DFT results

[r²SCAN] BaCu₂GeS₄ (space group #152) (remark: signs depend on the cell's orientation): piezoelectric strain coefficient (d11) = 1.0 pC/N, piezoelectric strain coefficient (d14) = -1.2 pC/N
[r²SCAN] Zn₂VIO₇ (space group #7) (remark: signs depend on the cell's orientation): piezoelectric strain coefficient (d11) = 7.4 pC/N, piezoelectric strain coefficient (d12) = -2.9 pC/N, piezoelectric strain coefficient (d13) = -4.8 pC/N, piezoelectric strain coefficient (d15) = -19.5 pC/N, piezoelectric strain coefficient (d24) = -12.5 pC/N, piezoelectric strain coefficient (d26) = 4.3 pC/N
[r2SCAN+U and HSE06] Sr4CoMn2O9 (space group P1) (remark: signs depend on the cell's orientation): piezoelectric strain coefficient (d11) = -0.1 pC/N, piezoelectric strain coefficient (d12) = 0.0 pC/N, piezoelectric strain coefficient (d13) = 0.0 pC/N, piezoelectric strain coefficient (d14) = -0.1 pC/N, piezoelectric strain coefficient (d15) = -0.1 pC/N, piezoelectric strain coefficient (d16) = 0.0 pC/N
[r2SCAN+rVV10 and r2SCAN] Ag₂In₂SiSe₆ (space group #9) (remark: signs depend on the cell's orientation): piezoelectric strain coefficient (d11) = 1.8 pC/N, piezoelectric strain coefficient (d12) = -0.6 pC/N, piezoelectric strain coefficient (d13) = -2.5 pC/N, piezoelectric strain coefficient (d15) = 0.1 pC/N, piezoelectric strain coefficient (d24) = 5.1 pC/N, piezoelectric strain coefficient (d26) = -6.0 pC/N
[r2SCAN+rVV10 and r2SCAN] ZnGa₂Te₃Se (space group #1) (remark: signs depend on the cell's orientation): piezoelectric strain coefficient (d11) = -0.7 pC/N, piezoelectric strain coefficient (d12) = 0.3 pC/N, piezoelectric strain coefficient (d13) = 0.2 pC/N, piezoelectric strain coefficient (d14) = -1.4 pC/N, piezoelectric strain coefficient (d15) = -2.1 pC/N, piezoelectric strain coefficient (d16) = 0.1 pC/N
[r²SCAN] LiZnSb (lithium zinc antimonide) (space group #216) (remark: signs depend on the cell's orientation): piezoelectric strain coefficient (d14) = 18.7 pC/N
[r2SCAN+rVV10 and r2SCAN] In₂Te₃ (indium(III) telluride) (space group #44) (remark: signs depend on the cell's orientation): piezoelectric strain coefficient (d15) = -3.0 pC/N, piezoelectric strain coefficient (d24) = 13.0 pC/N, piezoelectric strain coefficient (d31) = -1.6 pC/N, piezoelectric strain coefficient (d32) = 3.8 pC/N, piezoelectric strain coefficient (d33) = 2.5 pC/N
[r2SCAN+rVV10 and PBEsol+U] MnGa₂TeSe₃ (space group #1) (remark: signs depend on the cell's orientation): piezoelectric strain coefficient (d31) = 0.1 pC/N, piezoelectric strain coefficient (d32) = -1.1 pC/N, piezoelectric strain coefficient (d33) = 1.0 pC/N, piezoelectric strain coefficient (d34) = -0.2 pC/N, piezoelectric strain coefficient (d35) = 1.7 pC/N, piezoelectric strain coefficient (d36) = -4.3 pC/N